Calculations on gaseous Se(tBu)Cl (name: (tert-butyl)chloroselenium) with binary-encounter-Bethe (BEB) theory on Hartree-Fock orbitals with an ωB97M-V threshold (remark: not checked against measurements) yield a total electron-impact ionization cross section at 70 eV of 17.6 Å², a total electron-impact ionization cross section at 100 eV of 16.9 Å², a total electron-impact ionization cross section at 200 eV of 13.1 Å², a total electron-impact ionization cross section at 500 eV of 7.54 Å² and a total electron-impact ionization cross section at 1000 eV of 4.53 Å².
Calculations on a single F-for-O substitution in an amorphous oxide with cation composition In:Ga:Zn = 2:1:2 (O site originally coordinated by Ga (1.90 Å) and three Zn (2.05, 2.05, 2.05 Å), E_F at the CBM, referenced to ½F2 and ½O2) with hybrid DFT (HSE06) (remark: a learned potential made the glass; not checked against measurements; one site in one model; in a larger cell the conduction band may take its electrons; includes a lasting rearrangement of the glass) yield a formation energy (charge -1) of 1.23 eV.